DFT results

Crystal & Symmetry & System & Method & Remark & E$_f$ [eV atom⁻¹] \\
\hline
MgLa$_3$Al & Cmcm & - & HSE06 & doubtful: it includes the strain energy of another functional's geometry & -0.23 \\
Ti3Ru2 & P4/mmm & - & r2SCAN+D3(BJ)-ATM & doubtful: it includes the strain energy of another functional's geometry & -0.67 \\
MoSSe & Pmma & sheet, 1 layer thick & PET-OMat-S+D3(BJ) (machine-learned potential) & - & -0.75 \\
CaY$_2$Au$_2$CuIn$_3$ & Amm2 & - & LDA & doubtful: it includes the strain energy of another functional's geometry & -0.69 \\
In$_4$AlAs$_2$Sb$_3$ & Imm2 & - & r²SCAN & - & -0.29 \\
B4NP2As & Cm & - & GGA-PBEsol & - & -0.19 \\
TaNiP & Pnma & - & mBEEF & doubtful: it includes the strain energy of another functional's geometry & -0.72 \\
Pd$_8$Cu$_3$ & C2/m & - & PET-OMat-S (machine-learned potential) & - & -0.07 \\
Ag$_4$Cu & P4/nmm & - & HSE06 & doubtful: it includes the strain energy of another functional's geometry & 0.04 \\
Bi$_2$SSe$_2$ & Pnma & - & r2SCAN+rVV10 & - & -0.46 \\
NbRhCoGa & F-43m & - & PET-OMat-S (machine-learned potential) & - & -0.39 \\
Ca$_6$CuPdGa$_6$Sn$_4$ & P$\bar{6}$2m & - & optB88-vdW & doubtful: it includes the strain energy of another functional's geometry & -0.56 \\
HfSe$_3$ & P2$_1$/m & - & r2SCAN+D3(BJ) & - & -1.18 \\
YNiAl2 & Cmcm & - & MACE-MPA-0 (machine-learned potential) & - & -0.65 \\
Ta$_{16}$Cu$_2$Au$_2$AlGa$_3$ & I422 & - & r²SCAN & - & -0.12 \\
In$_3$AgGa$_4$S$_8$ & P4/m & - & GGA-PBEsol & - & -0.54 \\
AgCd2GaSe4 & I-42m & - & MACE-MPA-0 (machine-learned potential) & - & -0.55 \\
Sb$_4$As$_2$TeS$_3$ & Cm & - & PET-OMat-S (machine-learned potential) & doubtful: it includes the strain energy of another functional's geometry & -0.12 \\
InAlO3 & R3c & - & r2SCAN+D3(BJ)-ATM & doubtful: it includes the strain energy of another functional's geometry & -2.56 \\
Zr$_5$NiPt$_2$ & P$\bar{4}$m2 & - & SevenNet-0 (machine-learned potential) & - & -0.48 \\
Nb$_2$CuC MAX phase & - & - & r2SCAN+SOC & doubtful: it includes the strain energy of another functional's geometry & -0.27 \\
AgCu4 & I4/mmm & - & GGA-PBEsol & - & 0.06 \\
Mn2Pt6Ni & Fmmm & - & PET-OMat-S (machine-learned potential) & not the ground state & -0.28 \\
NaSbSeS & P2/m & - & PBEsol+D3 & doubtful: it includes the strain energy of another functional's geometry & -0.78 \\